Calculated properties

[PBEsol] GaCu2Ag4 [I4/mmm]: K0 = 113 GPa